DFT results

DFT (r2SCAN) run on rhombohedral Sr3GeN3 [R-3] finished: volume per atom = 19 Å^3/atom
PET-MAD-S 1.6 (machine-learned potential) run on tetragonal NbTiC [P4/nmm] (remark: without LO-TO splitting) finished: maximum zone-center phonon frequency (no LO-TO splitting) = 634 cm^-1
SevenNet-0+D3(BJ) (machine-learned potential) run on 3R-MoS2 [R3m], -1.5% uniaxial strain along [11-20] finished: E_strain = 1.881 meV/atom, uniaxial normal stress (compression negative) = -2.377 GPa
DFT (r2SCAN) run on rhombohedral Ta2Ti3Ni [R-3m] finished: N(E) within ~0.2 eV of EF = 0.897 states/eV per atom, directionally averaged bare plasma frequency = 2.717 eV, in-plane Drude plasma frequency = 2.426 eV, free-carrier plasma energy in the c direction = 3.222 eV, orientation-averaged ρλ product = 17.49 10⁻¹⁶ Ω m², in-plane ρ0 × λ (⊥ c) = 21.74 10⁻¹⁶ Ω m²